Calculated properties

We ran ωB97M-V/SMD//B3LYP-D4 on the first reaction intermediate formed when the HF₂⁻ ion cleaves the Mo-O bond of MoO₂(OH)-OMoO₂OH (a model cluster for MoO₃) in aqueous solution (2 further explicit waters, etchant at 1 mol/L, a path on which the metal first binds the new group; at this point: with the bond whole and a new group other than water on the metal) and found that its WBI of the Mo–O bond to the leaving group is 0.71, its q_IAO(central Mo) is 1.92 e, its IAO partial charge of the leaving oxygen atom is -0.82 e and its Mo-F Wiberg bond order (new bond) is 0.55.